r2SCAN predicts that VZn$_{2}$CdGa$_{3}$ [C2/m] (remark: doubtful: the cell and its end members may not have kept one structure) has an energy of mixing from VZn3Ga3 and VCd3Ga3 in the R-3m structure of 16.55 meV/atom.